DFT results

GGA-PBEsol predicts that the band of the symmetric N-C stretch of CH3 bonded to N (mixed with the rock of CH3 bonded to N; Si-N stretch of N bonded to two C and Si; the higher in wavenumber of 2 such; one mode per cell) at the reacting site after the step O-H* + SiMe2(NMe2)2 → O-SiMe(NMe2)2* + CH4 on α-cristobalite SiO2(101) with 4.9 single silanols per nm² (1.6 nm² cell) (remark: not checked against measurements; the product may have lower forms; rough, from few k-points) has a total in-plane IR intensity per cell (both components added) of 96 km/mol.